{"formula": "interstitial H in amorphous InGaZnO4", "case": "charge +1, as a hydroxyl whose O is bonded to Zn at 2.04 Å, Ga at 2.17 Å, In at 2.32 Å, with the next O 1.85 Å from H", "xc": "r2SCAN", "remark": "a learned potential made the glass; this method's wavenumbers just missed their lab check", "ω(O-H), harmonic stretch [cm^-1]": 3308, "r(O–H) [Å]": 0.986, "Bader net charge on hydrogen [e]": 0.59}